Computed values

| Compound | Space group | Method | Result |
|---|---|---|---|
| orthorhombic YFe4Si2 | Pnnm | r2SCAN | modulus of rigidity 76 GPa; elastic modulus 193 GPa |
| L12 Mn3Ge | Pm-3m | r2SCAN | V/N 13.9 Å3/atom |
| tetragonal ScTi2Co3 | P4/mmm | r2SCAN | modulus of rigidity 85 GPa; elastic modulus 213 GPa |
| CuCrTeO6 | P42nm | r2SCAN+U | enthalpy of formation -1.35 eV/atom |